First-principles data

formula, symmetry, case, method, result
cubic GaZnYLa, "F-43m, #216", -, DFT (r2SCAN), avg. Bader vol. (La) 24.4 Å3; avg. Bader vol. (Y) 18.3 Å3; avg. Bader vol. (Zn) 26.0 Å3; avg. Bader vol. (Ga) 30.5 Å3
monoclinic GaTeF, "Pm, #6", -, r2SCAN+rVV10, hull distance 112 meV atom⁻¹; cohesive energy of the solid 3.55 eV per atom; D_calc 5.26 g/cc; heat of formation with spin-orbit effects included -1.403 eV per atom
La6NiIr2Pt, R3, -, DFT (r2SCAN), heat of formation -0.66 eV per atom
rhombohedral CuPt2Pd, "R-3m, #166", -, DFT (r2SCAN), imaginary dielectric function ε2 (interband only) at 3 eV 11; imaginary dielectric function ε2 (interband only) at 5 eV 4.8
triclinic TiLiO2, "P-1, #2", -, r2SCAN+U shifted to the HSE06 gap, refractive index in the long-wavelength limit 2.20; electronic dielectric constant 4.84; n(589 nm) 2.40; optical birefringence (λ → ∞) 0.103; 589 nm birefringence 0.288; direct absorption onset at α = 1 μm⁻¹ 1.71 eV
orthorhombic AlTa5, "Cmmm, #65", -, DFT (r2SCAN), elastic constant C11 250 GPa; elastic constant C12 137 GPa; elastic constant C13 171 GPa; elastic constant C22 277 GPa; elastic constant C23 160 GPa; elastic constant C33 244 GPa
ThPd6Hg, P4/mmm, -, DFT (r2SCAN), unscreened plasma energy of the conduction electrons 3.95 eV; minimum unscreened ħω_p over polarizations 3.21 eV; lowest plasmon excitation energy 10.42 eV; absorptance averaged over the solar spectrum in the opaque limit 47 %; visible light transmission (VLT) through a 10 nm film 20 %; spectral width of the hyperbolic regime 0.00 eV
hexagonal Cr3RbS3, "P63/m, #176", -, hybrid DFT (HSE06), theoretical direct band gap 1.87 eV
monoclinic NiY2F8, "C2/m, #12", -, r2SCAN+U, bulk/shear modulus ratio 2.39; longitudinal wave velocity 5.80 km/s; transverse speed of sound 3.01 km/s; average elastic wave velocity vm 3.37 km/s; characteristic Debye temperature Θ 426 K; minimum phonon thermal conductivity 1.2 W m⁻¹ K⁻¹
MgHfPd2Cu2Al2, P-4m2, -, DFT (r2SCAN), Cu-site Vzz 1.10 ×10²¹ V/m²; asymmetry parameter of the electric field gradient at Cu 0.41; size of the Cu NMR quadrupolar coupling CQ 5.87 MHz; highest-frequency Cu NQR line 3.02 MHz
hexagonal In2Pt4YLa, "P-6m2, #187", -, DFT (r2SCAN), dNN(Pt–In) 2.76 Å; dNN(Y–Pt) 3.01 Å; dNN(La–Pt) 3.10 Å
monoclinic IrMnSe4, "P2/m, #10", 193Ir nuclear gamma resonance (NGR) spectrum, r2SCAN+rVV10, isomer shift (IS) at the Ir site relative to Ir metal -0.62 mm/s
monoclinic SnLi2Cs2Br6, "C2/m, #12", -, r2SCAN+rVV10, size of the Li NMR quadrupolar coupling CQ 0.226 MHz; highest-frequency Li NQR line 0.113 MHz; Sn-site Vzz 3.09 ×10²¹ V/m²; asymmetry parameter of the electric field gradient at Sn 0.60
C14H9F3N4O, P-1, -, r2SCAN+rVV10, C 2p orbital occupancy per atom 2.6; normalized first moment of the occupied C 2p projected density of states about the VBM -5.24 eV; H 1s orbital occupancy per atom 0.7; normalized first moment of the occupied H 1s projected density of states about the VBM -6.24 eV; O 2p orbital occupancy per atom 4.7; normalized first moment of the occupied O 2p projected density of states about the VBM -3.29 eV
monoclinic ZnAu2Sr2, "C2/m, #12", -, DFT (r2SCAN), imaginary dielectric function ε2 (interband only) at 3 eV 5.8; imaginary dielectric function ε2 (interband only) at 5 eV 4.8
orthorhombic InNiY, "Pnma, #62", -, DFT (r2SCAN), Y-site Vzz 3.75 ×10²¹ V/m²; asymmetry parameter of the electric field gradient at Y 0.15; Ni-site Vzz 4.87 ×10²¹ V/m²; asymmetry parameter of the electric field gradient at Ni 0.74; size of the Ni NMR quadrupolar coupling CQ 19.1 MHz; highest-frequency Ni NQR line 10.4 MHz
cubic CdTl6Cl8, "Fm-3m, #225", -, r2SCAN+rVV10 shifted to the HSE06 gap, refractive index in the long-wavelength limit 1.97; electronic dielectric constant 3.89; n(589 nm) 2.04; νd 18; direct absorption onset at α = 1 μm⁻¹ 3.36 eV; theoretical onset–gap separation (E_onset − E_gap) 0.11 eV
monoclinic V4PbSe8, "C2/m, #12", -, DFT (r2SCAN), Pb 6s orbital occupancy per atom 1.9; centroid of the occupied Pb 6s PDOS (EF = 0) -7.76 eV; Pb 6p orbital occupancy per atom 1.5; V 3d orbital occupancy per atom 3.7; centroid of the occupied V 3d PDOS (EF = 0) -2.08 eV; Se 4p orbital occupancy per atom 4.5
ScZr2Zn, Cm, -, DFT (r2SCAN), dNN(Sc–Zn) 2.82 Å; dNN(Zr–Zn) 2.83 Å
CaNiF4, C2/c, -, hybrid DFT (HSE06), maximum magnitude of the atomic-sphere moment μ(Ni) 1.75 Bohr magnetons
monoclinic Ce4B2N5, "C2/m, #12", -, DFT (r2SCAN), magnetic moment 0.00 μB per atom
Y4AuTeS2, P2/m, -, DFT (r2SCAN), modulus of rigidity 37.8 GPa; E 97.7 GPa; Poisson's ratio 0.29; D_calc 6.36 g/cc; B 77.5 GPa; A^U 1.8
PaMo2O8, Cm, -, DFT (r2SCAN), heat of formation -2.57 eV per atom
rhombohedral PuK6Br8, "R-3, #148", -, r2SCAN+rVV10, heat of formation -1.90 eV per atom